Calculated properties

r2SCAN+rVV10 run on unsupported (112) nanosheet comprising 8 cationic layers of t-ZrO2 (P42/nmc), indexed on a 3.6 × 3.6 × 5.2 Å cell, with 3 NH3 taken up on each face per 37 Å² cell (remark: not checked against measurements) finished: ΔE_bulk of the parent phase relative to the m-phase (P21/c) = 60.9 meV per cation
LDA on r2SCAN+rVV10 geometries run on a free-standing (011) film of 8 cation layers cut from polar orthorhombic (Pmn21) HfO2, indexed on a 3.4 × 5.1 × 3.8 Å cell, bare, faces named by its polarization as cut (remark: not checked against measurements) finished: ΔE_bulk of the parent phase relative to the m-phase (P21/c) = 101.0 meV per cation
LDA on r2SCAN+rVV10 geometries run on a free-standing (001) film of 6 cation layers cut from polar orthorhombic (Pca21) Hf0.5Zr0.5O2, polar axis c, Hf and Zr in alternate planes, with 2 H2O taken up on each face per 26 Å² cell, faces named by its polarization as cut (remark: not checked against measurements) finished: ΔE_bulk of the parent phase relative to the m-phase (P21/c) = 43.9 meV per cation